Simulation summary

When NaUO2(BO3) (space group Pbcm) is calculated with DFT-r2SCAN, the 6d-projected electron count per U site in the occupied bands is 1.7, the DOS-weighted average of E − E_VBM over occupied U 6d states is -3.47 eV, the 5f-projected electron count per U site in the occupied bands is 2.5, the DOS-weighted average of E − E_VBM over occupied U 5f states is -1.84 eV, the 2p-projected electron count per B site in the occupied bands is 1.0 and the DOS-weighted average of E − E_VBM over occupied B 2p states is -4.31 eV. We ran DFT-HSE06 on CsBi (space group No. 14) and found that its theoretical energy band gap is 0.71 eV. We ran DFT-r2SCAN on K3Ca2TaO6 (space group No. 12) and found that its effective hole mass along a direction 6° from the a axis is 3.3 m₀, its m*h,b is 4.3 m₀ and its hole effective mass mh* at 6° from the (001) normal is 10 m₀. When YZnInTe3 (space group No. 63) is calculated with r2SCAN+rVV10, the volume is 30.8 Å³ per atom. When Fe2TcI8 (space group No. 12) is calculated with r2SCAN+U+rVV10, the volume is 37.2 Å³ per atom. When TaNbV2O6 (space group R3) is calculated with r2SCAN+U, the dNN(Ta–O) is 1.96 angstrom, the dNN(Nb–O) is 2.09 angstrom and the dNN(V–O) is 2.10 angstrom. When BaPtGeSi2 (space group No. 107) is calculated with DFT-r2SCAN, the Vzz at the Ba nucleus is 1.84 ×10²¹ V/m², the barium electric field gradient (EFG) asymmetry parameter is 0.00, the absolute value of the nuclear quadrupole coupling constant of barium is 10.5 MHz, the frequency of the uppermost Ba NQR line is 5.26 MHz, the Vzz at the Ge nucleus is -4.58 ×10²¹ V/m² and the germanium electric field gradient (EFG) asymmetry parameter is 0.00. When MnRuPdGa (space group F-43m) is calculated with r2SCAN with spin–orbit coupling, the magnetocrystalline anisotropy constant is 1.10 MJ/m³ and the anisotropy energy E_ani is 0.38 meV per magnetic atom. When Sn2Si2O7 (space group P-1) is calculated with DFT-r2SCAN, the single-crystal elastic constant C11 is 224 GPa, the single-crystal elastic constant C12 is 49.4 GPa, the single-crystal elastic constant C13 is 60.0 GPa, the single-crystal elastic constant C22 is 200 GPa, the single-crystal elastic constant C23 is 48.1 GPa and the single-crystal elastic constant C33 is 189 GPa. When NpAl3 (space group No. 221) is calculated with DFT-r2SCAN, the Np-6d N(EF) per eV per Np atom is 0.44, the Np-5f N(EF) per eV per Np atom is 0.82 and the Al-3p N(EF) per eV per Al atom is 0.17. We ran DFT-r2SCAN on CrNi5P (space group No. 123) and found that its modulus of rigidity is 82.8 GPa, its E is 218 GPa, its Poisson coefficient is 0.32, its density ρ is 7.89 g/cc, its hydrostatic bulk modulus is 199 GPa and its universal anisotropy factor AU is 0.40. We ran r2SCAN+U on In6PuO12 (space group R-3) and found that its theoretical energy band gap is 1.34 eV. When Bi2MnGeS6 (space group No. 146) is calculated with DFT-r2SCAN, the DOS-weighted average of E − E_VBM over occupied Ge 4s states is -9.47 eV, the 4p-projected electron count per Ge site in the occupied bands is 2.1, the 3p-projected electron count per S site in the occupied bands is 4.7 and the DOS-weighted average of E − E_VBM over occupied S 3p states is -2.78 eV. We ran r2SCAN+U on Li2FeO2 (space group No. 12) and found that its net magnetization is 0.00 μ_B/atom. We ran DFT-r2SCAN on MnCu3 (space group No. 221) and found that its Mn-3d N(EF) per eV per Mn atom is 0.47 and its Cu-3d N(EF) per eV per Cu atom is 0.13. We ran DFT-HSE06 on AgGaSiO4 (space group No. 82) and found that its theoretical energy band gap is 3.58 eV.